Computed values

- Li₃BiSe₄ (I4/mmm, tetragonal): PET-MAD-S 1.6 (machine-learned potential) (remark: without LO-TO splitting) ω_max(Γ) 219 cm^-1
- CuFeBr₂I₂ (C2, monoclinic): r2SCAN+rVV10 (remark: doubtful) hole effective mass (harmonic mean over directions) 1.714 m0
- Gd4PtHg2Ga (Pmmm), -2.25% uniaxial strain along [010]: DFT-HSE06 volume 24.5 Å^3/atom
- Zr₃TiC₂Ge₂ (P3m1, trigonal): HISS+SOC density of states within about 0.2 eV of the Fermi energy 0.274 states/eV per atom
- Ni₂Au (P3̄m1, trigonal): AM05 (remark: doubtful: it includes the strain energy of another functional's geometry) E_f 0.21 eV atom⁻¹
- HfMn3Ga8 (P3m1): DFT-r2SCAN ρ 7.693 g cm⁻³, mean nearest-neighbor separation 2.664 angstrom, unit cell dimension a 5.220 angstrom, length of lattice vector c 8.242 angstrom, average distance from the Ga site to the atoms in its nearest-neighbour shell 2.774 angstrom
- CoPd₃ (Pmmn, orthorhombic), spins 90° spiral: DFT-PBEsol magnetization M 0.00 μB/atom; vs experiment: CoPd3 (phase not stated): saturation moment per atom 0.84 μB
- Fr₈Pd₄Bi₃Sb (Imm2, orthorhombic): PET-MAD-S 1.6 (machine-learned potential) E_f -0.39 eV atom⁻¹
- Ca₈Co (Fm3̄m, cubic), +0.75% uniaxial strain along [110]: GAM energy relative to the unstrained structure 0.127 meV atom⁻¹, uniaxial tensile stress (negative in compression) 0.212 GPa
- Ti₃ZrO (Pm3̄m, cubic): DFT-r2SCAN volume 15.3 Å^3/atom
- NaCuSe (Cmme, orthorhombic), -1% biaxial strain in the (001) plane: DFT-PBEsol unit cell dimension a 6.779 angstrom, lattice constant b 8.454 angstrom, length of lattice vector c 5.089 angstrom, ρ 3.770 g cm⁻³, mean nearest-neighbor separation 2.469 angstrom, smallest first-neighbour distance of copper 2.248 angstrom
- SNF₃ (Pnma, orthorhombic), at 4 GPa: r2SCAN+D3(BJ) (remark: doubtful: two programs disagree under rev-vdW-DF2) volume 12.0 Å^3/atom